crystal; space group; case; functional; remark; result; measured
Co1 Ge1 Ir1 Si1; P2₁; (100)-oriented surface, 4.7-Å-thick slab; DFT (PBE); -; specific surface energy 1.15 J/m²; -
Al2 Ni1 Ta1; I-4m2; (100)-oriented surface, 5.6-Å-thick slab; revPBE; -; near-Fermi-level density of states (DOS, window half-width ≈ 0.2 eV) 0.697 states/eV per atom; -
lead(II) selenide; Cmcm; Sb replacing Se (SbSe), sublattice concentration 1/12; rev-vdW-DF2; -; substitutional energy 1.90 eV; -
Si5C3SnGe; Cm; -; DFT (PBE); -; "mean Ge–neighbor distance (4 nearest neighbors) 2.418 Å; mean Sn–neighbor distance (4 nearest neighbors) 2.589 Å"; -
Hf3SSe5; R3; sheet, 2 layers; rev-vdW-DF2; -; direction-averaged hole mass mh (harmonic mean) 0.192 m0; -
ordered TiNCl₀.₅Br₀.₅; Pmm2; Te replacing Br (TeBr), sublattice concentration 1/4; PET-OMat-S+D3(BJ) (machine-learned potential); -; substitutional energy 2.51 eV; -
ordered MgS₀.₅Se₀.₅; R3m; neutral Mg vacancy defect (VMg) (next to 3 S and 1 Se), 32-atom host supercell, chemical potentials taken from the elemental phases; DFT (PBE); -; ΔEf 5.58 eV; -
NbMo3S8; Pmm2; Bi substituting for Mo (site 1 of 3), 1 in 6; r2SCAN+D3(BJ); -; "cell length a 3.318 Å; b lattice parameter 12.04 Å; c 5.751 Å; doped-site bond distance d_avg, averaged over the 6 nearest neighbours 2.630 Å; volume change per atom 5.562 %"; -
2H-aluminium phosphide; -; (11-20)-oriented surface, 9.7-Å-thick slab; DFT (LDA); -; calculated energy gap 1.88 eV; bulk AlP (cubic, F-43m): band gap 2.4 eV (298 K)
Cr1 Li1 S1 Se1; R3m; (11-20)-oriented surface, 7.2-Å-thick slab; DFT (PBE); -; maximum atom-resolved spin moment 2.800 μB; -
ordered W₀.₅Mo₀.₅O₂; P-6m2; Sb replacing W (SbW), sublattice concentration 1/4; PBE+D3(BJ); doubtful; "cell spin magnetic moment 0.200 μB; maximum atom-resolved spin moment 0.017 μB"; -
RuRhAgAl; F-43m; -; PET-OMat-S (machine-learned potential); -; minimum optical phonon frequency ω_min at the Γ point (imaginary modes negative) 127.9 1/cm; -
ordered Hg₀.₄Zn₀.₆S₀.₈Se₀.₂; R3m; (11-20)-oriented surface, 5.9-Å-thick slab; PET-MAD-S 1.6 (machine-learned potential); -; specific surface energy 0.35 J/m²; -
zincblende boron monophosphide; -; (110)-oriented surface, 6.4-Å-thick slab; hybrid DFT (HSE06); -; calculated energy gap 1.42 eV; bulk BP (F-43m): band gap 2.0 eV (298 K)
ordered Ga₁.₅Al₀.₅BP₃; Cm; -; DFT (PBE); -; mean high-frequency relative permittivity 10.36; -
β-RuP4; P-1; neutral P vacancy (site 2 of 6), 30-atom cell; DFT (PBEsol); -; "mean outward relaxation of the nearest neighbours around the defect -0.044 Å; displacement d_max of the most displaced host atom 0.235 Å"; -